Simulation summary

With r2SCAN+rVV10, we obtain for orthorhombic Ag (space group Amm2) (no spin) an E_f of 0.0 eV/atom.
With DFT-r2SCAN, we obtain for Ba8O(O2)7 (space group C2/m) an E_f of -2.1 eV/atom.
Calculations on Mn2Co2Ni2SnGe (space group Pmmm) with DFT-r2SCAN yield an E_f of -0.3 eV/atom.
Calculations on CuInAsO3I (space group P-1) with r2SCAN+rVV10 yield an E_f of -1.2 eV/atom.
Calculations on orthorhombic Mo₃GaSi₅ (space group Fdd2) with DFT-r2SCAN yield an E_f of -0.4 eV/atom.
Calculations on monoclinic Ta (space group P2/m) with DFT-PBEsol yield an E_f of 0.0 eV/atom.
With r2SCANh, we obtain for monoclinic Zn₈Al₇GeSiP₇S₈ (space group Cm) an E_f of -0.8 eV/atom.
Calculations on monoclinic RbInAs (space group P2₁/c) with r2SCAN+rVV10 yield an E_f of -0.5 eV/atom.
In experiments on Cd (α), the formation enthalpy is -0.14 kcal/mol. Calculations on hcp Cd (space group P6₃/mmc) with DFT-r2SCAN yield an E_f of 0.0 eV/atom.
Calculations on trigonal Lu₆Nb₃C₈ (space group P-31m) with DFT-r2SCAN yield an E_f of -0.6 eV/atom.
With DFT-r2SCAN, we obtain for cubic Ba₈Bi₅Mg₃O₂₄ (space group Pm-3m) an E_f of -2.2 eV/atom.
Calculations on trigonal Bi₃SBr₇ (space group P3m1) with r2SCAN+D4 yield an E_f of -0.8 eV/atom.
Calculations on hcp La (no spin) with r2SCAN+rVV10 yield an E_f of 0.0 eV/atom.
With DFT-r2SCAN, we obtain for Sc6RuSb2 (space group P-62m) an E_f of -0.8 eV/atom.
With DFT-r2SCAN, we obtain for Gd4VO4Se3 (space group P2/m) an E_f of -2.9 eV/atom.
With DFT-r2SCAN, we obtain for SrNiO3 (space group Pnma) an E_f of -2.0 eV/atom.